Simulation summary

Compound; Case; Method; Remark; Result
H interstitial near the Al2O3/GaN(0001) interface; Ga-face (0001) GaN against a-Al2O3, interface 1, 3.7 Å into the amorphous side, neighbours 1 O (charge +1) or 2 Al (charge -1); TASK; "one site in one model; a metastable level in HSE06; the same calculation in HSE06 missed its lab check"; thermodynamic charge transition level ε(0/-1) referenced to the GaN valence band maximum 0.29 eV
vacant O site near the interface of SiO2 on both polar faces of GaN; 0.7 Å inside the a-SiO2 layer, measured from interface 1 with the Ga-face (0001) of GaN; HISS; "one site in one model; a metastable level in HSE06; the same calculation in HSE06 missed its lab check"; "thermodynamic charge transition level ε(+2/+1) referenced to the GaN valence band maximum 2.51 eV; thermodynamic charge transition level ε(+1/0) referenced to the GaN valence band maximum 1.96 eV"